Calculated properties

bis(hexafluoroacetylacetonato)copper adsorbed on α-cristobalite SiO2(101) with 4.9 single silanols per nm², non-dissociative adsorption, θ = 0.61 nm⁻² | r2SCAN+rVV10 | adsorbate net charge from Bader analysis -0.06 e | vacuum level shift ΔE_vac due to adsorption 0.04 eV | absolute Hirshfeld spin moment of the adsorbate 0.99 Bohr magnetons
the reaction Al(CH3)Br* → AlBr* + CH3* on Al-terminated γ-TiAl(110) | rev-vdW-DF2 | Al-C bond length in the transition state (breaking bond) 2.63 angstrom | ν_imag of the transition state (magnitude, slab frozen) 65 cm-1 | Bader charge on the adsorbate in the transition state (net) -0.98 e | ZPE correction to the forward barrier -0.01 eV
amorphous MgSiO3, reaction Si-O + H2O → Si-OH + H-O of one molecule with one Si-O bond, at one 1.62 Å bond picked as typical, with the attacked Si bonded to 4 O, and the leaving O to 2 Si at an angle of 122° to the bond | transition-state theory on r2SCAN+rVV10 (remark: not checked against measurements; a learned potential made the glass; other bonds change too; the search is unsure in glasses with a metal; the highest of 2 saddles; rough, as the saddle's unstable mode wasn't resolved; the attacked bond doesn't fully break; no tunnelling or back reaction) | reaction rate per bond at 400 °C in equilibrium with a gas reservoir at 1 bar (log10 of the value in s⁻¹) -1.9 | reaction rate per bond at 900 °C in equilibrium with a gas reservoir at 1 bar (log10 of the value in s⁻¹) 0.9
otherwise clean Si(001)-2×1, with one C atom just under the site, reaction SiH2Cl* → SiHCl* + H* (decomposition of an adsorbed fragment; the group's H moves to a surface Si atom that is three or more bonds from its site, and its Si atom bonds to a surface Si atom that is two bonds from its site) at the two atoms of one dimer (Si-SiH2Cl and Si-Cl), 2.36 nm² cell | RPBE//r2SCAN+rVV10 (remark: r2SCAN+rVV10 missed its lab check on barriers) | Ea 0.99 eV
gas-phase reaction between WO₂Cl₂ and CH₄ yielding the addition product W(CH₃O)(OH)Cl₂ | ωB97X-D3(BJ) | molar reaction entropy ΔrS at T = 298 K and p = 1 bar -97.8 J/(mol K) | ΔZPE of reaction 9.7 kJ/mol
a 4-atom Ni cluster on bare monoclinic HfO2(-111), unreacted with the surface | DFT (PBEsol) (remark: the same calculation in r2SCAN+rVV10 missed its lab check) | energy of the heaped or upright form less the flat-lying form -0.28 eV
bare W(110), bis(ethylcyclopentadienyl)ruthenium adsorbed on a full inhibitor layer of 3-hexyne (bound by hexyne → C6H9* + ½ H2; 3.4 per nm²), less one molecule per cell,, 1.48 nm² cell, gas at 10 Pa | transition-state theory on rev-vdW-DF2//r2SCAN+rVV10 (remark: not checked against measurements; with estimated vibrations) | log10 of the equilibrium site occupancy (fraction of sites) by the intact molecule at 250 °C, neglecting reactions -7.8
gas-phase dissociative ionization e⁻ + CuCl(NCMe) → Cu(NCMe) + Cl⁺ + 2 e⁻, NCMe: acetonitrile | CCSD(T)//ωB97X-D3(BJ) (remark: not checked against measurements) | thermochemical threshold at 0 K 18.09 eV